Calculated properties

1. cubic InLaF6 (Fm-3m), neutral hydrogen in an interstitial position, 32-site supercell, all Δμ = 0 relative to the elemental phases: PET-OMat-S (machine-learned potential) energy of formation 2.27 eV
2. trigonal Hf5K4O12 (P-3m1), neutral vacancy on the oxygen sublattice (3-fold site), 42-site supercell, all Δμ = 0 relative to the elemental phases: MACE-MPA-0 (machine-learned potential) energy of formation 6.02 eV
3. tetragonal AgSr2LiO4 (P4/mmm), neutral vacancy on the lithium sublattice, 32-site supercell, all Δμ = 0 relative to the elemental phases: PBEsol energy of formation 3.77 eV
4. pyrite copper disulfide, neutral vacancy on the copper sublattice, supercell of 24 atoms, under sulfur-rich conditions: PBEsol energy of formation 0.49 eV
5. La3Ru2Sn7 (P2/m), neutral La interstitial, 24-atom cell, from the pure elements: PBEsol energy of formation 2.11 eV
6. tetragonal rubidium copper trifluoride (P4/mbm), neutral rubidium self-interstitial, 30-site supercell, all Δμ = 0 relative to the elemental phases: SevenNet-0 (machine-learned potential) energy of formation 0.13 eV
7. rhombohedral Ni2CuGeO6 (R3), neutral vacancy on the nickel sublattice (site 1 of 2), 40-site supercell, all Δμ = 0 relative to the elemental phases: AM05 (remark: doubtful: it includes the strain energy of another functional's geometry) energy of formation 2.43 eV
8. Sn2S3Se (P3m1), neutral Kr interstitial, 24-atom cell, from the pure elements: rev-vdW-DF2 energy of formation 2.75 eV
9. hexagonal SnAl3Ni4RuLa6 (P-6m2), neutral ruthenium-on-nickel antisite defect (12-fold site), 30-site supercell, all Δμ = 0 relative to the elemental phases: rSCAN (remark: doubtful: it includes the strain energy of another functional's geometry) energy of formation 0.37 eV
10. orthorhombic Ga3Zn4Ba2Ge (C222), neutral germanium-on-gallium antisite defect (5-fold site), 30-site supercell, all Δμ = 0 relative to the elemental phases: HSE06 (remark: doubtful: it includes the strain energy of another functional's geometry) energy of formation -0.39 eV
11. Mg3Cd2ZnTe6 (P-4m2), neutral Zn-on-Mg antisite (site 2 of 2), 48-atom cell, from the pure elements: SCAN+rVV10 (remark: doubtful: it includes the strain energy of another functional's geometry) energy of formation 1.14 eV
12. trigonal ordered Hf0.75Zr0.25Sb0.5As0.5 (P3m1), neutral vacancy on the antimony sublattice (next to 6 Hf), 32-site supercell, all Δμ = 0 relative to the elemental phases: r2SCAN energy of formation 3.87 eV
13. tetragonal Zn4Cu2Mg (I4/mmm), neutral vacancy on the zinc sublattice, 28-site supercell, all Δμ = 0 relative to the elemental phases: PET-OMat-S (machine-learned potential) energy of formation 0.43 eV
14. orthorhombic ordered In0.5Al0.5As0.5Sb0.5 (Pmn21), neutral vacancy on the arsenic sublattice, 32-site supercell, all Δμ = 0 relative to the elemental phases: PBEsol energy of formation 2.60 eV
15. orthorhombic Al4CoTi (Amm2), neutral vacancy on the aluminum sublattice (site 2 of 4), 36-site supercell, all Δμ = 0 relative to the elemental phases: PET-OMat-S (machine-learned potential) energy of formation 1.55 eV
16. Sc2Zn2O5 (R3m), neutral Zn-on-Sc antisite (5-fold site), 36-atom cell, from the pure elements: PBEsol energy of formation 6.01 eV
17. orthorhombic Pt2Co4MoTa (Amm2), neutral molybdenum-on-tantalum antisite defect, 32-site supercell, all Δμ = 0 relative to the elemental phases: r2SCAN energy of formation 1.28 eV
18. Sc4IrCu2Zn (R-3m), neutral Sc vacancy (14-fold site), 32-atom cell, from the pure elements: PET-OMat-S (machine-learned potential) energy of formation 2.55 eV
19. tetragonal ZnPt2Sc (I4/mmm), neutral vacancy on the zinc sublattice, 32-site supercell, all Δμ = 0 relative to the elemental phases: PET-OMat-S (machine-learned potential) energy of formation 1.36 eV
20. cubic InNi4Y (F-43m), neutral nitrogen in an interstitial position, 24-site supercell, all Δμ = 0 relative to the elemental phases: r2SCAN+SOC energy of formation 0.62 eV
21. ZrPd6Bi (P4/mmm), neutral Pd-on-Bi antisite, 32-atom cell, from the pure elements: PET-MAD-S 1.6 (machine-learned potential) energy of formation 0.44 eV
22. orthorhombic CuPdRhTi (Pmmm), neutral titanium-on-copper antisite defect, 32-site supercell, all Δμ = 0 relative to the elemental phases: SOGGA11 (remark: doubtful: it includes the strain energy of another functional's geometry) energy of formation 0.41 eV
23. orthorhombic Co3IrSi2 (Pmc21), neutral vacancy on the silicon sublattice (10-fold site), 24-site supercell, all Δμ = 0 relative to the elemental phases: PBEsol energy of formation 3.54 eV
24. orthorhombic Ta3HfSi2 (Fmm2), neutral vacancy on the tantalum sublattice (next to 3 Hf, 4 Si and 8 Ta), 36-site supercell, all Δμ = 0 relative to the elemental phases: r2SCAN energy of formation 2.68 eV
25. tetragonal GaPd6Zr (P4/mmm), neutral palladium-on-gallium antisite defect, 32-site supercell, all Δμ = 0 relative to the elemental phases: PET-OMat-S (machine-learned potential) energy of formation 1.92 eV
26. CaHfO3 (Imma), neutral Hf vacancy, 30-atom cell, from the pure elements: PBEsol energy of formation 17.70 eV
27. monoclinic ordered TiPtS1.5Se2.5 (Pm), neutral vacancy on the sulfur sublattice (site 2 of 3), 24-site supercell, all Δμ = 0 relative to the elemental phases: r2SCAN+D3(BJ) energy of formation 2.19 eV
28. SnSi3Ge4 (Fmm2), neutral Sn vacancy, 32-atom cell, from the pure elements: PBEsol energy of formation 2.53 eV
29. Ga4Al2N5P (Cm), neutral N vacancy (site 3 of 5), 36-atom cell, from the pure elements: PBEsol energy of formation 3.89 eV
30. InSn2Se4 (I-42d), neutral Sn-on-In antisite, 28-atom cell, from the pure elements: MACE-MPA-0 (machine-learned potential) (remark: doubtful) energy of formation 0.54 eV
31. trigonal GeSi11 (P31m), neutral vacancy on the silicon sublattice (site 4 of 5), supercell of 36 atoms, under germanium-rich conditions: HSE06 (remark: doubtful: it includes the strain energy of another functional's geometry) energy of formation 4.29 eV
32. Ti4GeSi (P4/mcc), neutral Ge vacancy, 24-atom cell, from the pure elements: N12 energy of formation 3.29 eV